The band of the Hf-Cl stretch of Cl bonded to Hf (the higher in wavenumber of 2 such; one mode per cell) at the reacting site after the step HfCl4 → HfCl3* + Cl* on p(2×2) buckled-dimer reconstruction of clean Si(100) (cell area 1.2 nm²) was studied in PBEsol (remark: not checked against measurements; the product may have lower forms), where its infrared intensity (per cell, field normal to the surface) equals 18 km/mol.